Simulation summary

According to r2SCAN meta-GGA, an O atom (bonded to 2 In and 1 Ga; 2.73 Å from the defect) at two interstitial H from a split H2 (charge 0; as one H on metal and a hydroxyl; the metals nearest to either H are In at 1.8 Å, Ga at 2.3 Å, In at 2.7 Å, In at 2.7 Å and In at 2.8 Å) in amorphous indium-gallium oxide (1:1 In:Ga) (remark: such values missed their lab check; a learned potential made the glass; the sign means little, as η is near 1) has a ¹⁷O quadrupole coupling C_Q (eQV_zz/h) of 4.34 MHz and a quadrupolar asymmetry parameter η<sub>Q</sub> of 0.95.
According to HSE06 on r²SCAN geometries, an O atom (bonded to 1 In and 3 Zn at 2.01 to 2.10 Å) in amorphous InGaZnO_x (In/Ga/Zn molar ratio 5/1/3) (melt-quench model no. 6, without defects) (remark: such values missed their lab check; a learned potential made the glass) has a ¹⁷O quadrupole coupling C_Q (eQV_zz/h) of 3.98 MHz.
At the LAK on r²SCAN geometries level, an O atom (bonded to 4 In; 3.58 Å from the defect) at an O vacancy (charge 0; the missing O was bonded to 3 In; nearest metals In at 1.7 Å, In at 1.8 Å, In at 2.1 Å, In at 3.5 Å and In at 3.8 Å) in amorphous indium-zinc oxide (5:1 In:Zn) (remark: such values missed their lab check; a learned potential made the glass; it may ionize in a larger cell) shows a ¹⁷O quadrupole coupling C_Q (eQV_zz/h) of -2.31 MHz.
At the LAK on r²SCAN geometries level, an O atom (bonded to 1 In, 1 Ga and 1 Zn; 3.89 Å from the defect) at an O vacancy holding one H (charge -1; as H on metal; the missing O was bonded to 1 In, 1 Ga and 2 Zn; nearest metals Zn at 1.9 Å, Zn at 2.0 Å, Ga at 2.2 Å, In at 2.2 Å and Ga at 3.4 Å) in amorphous InGaZnO_x (In/Ga/Zn molar ratio 1/4/1) (remark: such values missed their lab check; a learned potential made the glass; metals trap two of the electrons, and in HSE06 such forms are almost never as stable as charge +1; includes a lasting rearrangement of the glass) shows a ¹⁷O quadrupole coupling C_Q (eQV_zz/h) of 5.18 MHz.